According to SevenNet-l3i5 (machine-learned potential), Ca2O4Zr (Pbam, #55) has a frequency of the lowest Γ-point optical mode (negative values denote imaginary frequencies) of 89.68 cm^-1.

According to hybrid DFT (HSE06), LuSbO4 (C2/c) has an E_f of -2.4 eV per atom.